At the r²SCAN+rVV10 level, BaMnZnP (space group #129) shows a formation energy of -0.7 eV per atom.
According to r²SCAN+rVV10, Li2Tl2NpTe4 (space group C2/m) has a formation energy of -0.9 eV per atom.
At the r²SCAN level, TaRhIrCu (space group #216) shows a formation energy of -0.5 eV per atom.
At the r²SCAN+rVV10 level, AgPd<sub>2</sub>F<sub>11</sub> (space group #72) shows a formation energy of -1.3 eV per atom.
According to r²SCAN+rVV10, CsAgLaCl<sub>5</sub> (space group #15) has a formation energy of -2.1 eV per atom.
According to r²SCAN, YCu<sub>2</sub>In<sub>5</sub> (space group #71) has a formation energy of -0.2 eV per atom.
According to r²SCAN+rVV10, Ba<sub>6</sub>Bi<sub>2</sub>PN (space group #14) has a formation energy of -1.1 eV per atom.
At the r²SCAN level, Pr<sub>5</sub>Rh<sub>4</sub>Sn<sub>10</sub> (space group #127) shows a formation energy of -0.8 eV per atom.
According to r²SCAN, Sr<sub>3</sub>GaAl<sub>3</sub> (space group #12) has a formation energy of -0.3 eV per atom.
At the r²SCAN level, NiCo<sub>16</sub>FeS<sub>16</sub> (space group #123) shows a formation energy of -0.4 eV per atom.
According to r²SCAN, Cu4ScSe4 (space group I-42m) has a formation energy of -0.6 eV per atom.
According to r²SCAN+U+rVV10, CuNpO<sub>2</sub>(TeO<sub>3</sub>)<sub>2</sub> (space group #2) has a formation energy of -1.7 eV per atom.
According to r²SCAN+U, Na<sub>3</sub>CrO<sub>4</sub> (space group #4) has a formation energy of -2.0 eV per atom.
At the r²SCAN+rVV10 level, C<sub>18</sub>H<sub>8</sub>B<sub>2</sub>N<sub>4</sub>O<sub>4</sub> (space group #2) shows a formation energy of -0.1 eV per atom.
According to r²SCAN, Lu<sub>3</sub>CmS<sub>6</sub> (space group #11) has a formation energy of -2.3 eV per atom.
According to r²SCAN+rVV10, Tl<sub>2</sub>TiBrCl<sub>5</sub> (space group #107) has a formation energy of -1.6 eV per atom.
According to r²SCAN+rVV10, CrGeOS (space group #38) has a formation energy of -0.9 eV per atom.
At the r²SCAN level, NiAgIn<sub>2</sub> (space group #44) shows a formation energy of -0.1 eV per atom.
At the r²SCAN+rVV10 level, Na<sub>2</sub>MgZr<sub>2</sub>Se<sub>6</sub> (space group #12) shows a formation energy of -1.5 eV per atom.
At the r²SCAN+U+rVV10 level, Cu<sub>3</sub>NiBr<sub>8</sub> (space group #12) shows a formation energy of -0.5 eV per atom.
At the r²SCAN+U level, NaMnFe2(PO4)3 (space group C2/c) shows a formation energy of -2.3 eV per atom.
According to r²SCAN+U+rVV10, Pb<sub>2</sub>MnBr<sub>6</sub> (space group #12) has a formation energy of -1.1 eV per atom.
At the r²SCAN level, La<sub>6</sub>ScZn<sub>2</sub> (space group #12) shows a formation energy of -0.1 eV per atom.
At the r²SCAN level, Ca<sub>2</sub>In<sub>5</sub>Sn<sub>5</sub> (space group #2) shows a formation energy of -0.2 eV per atom.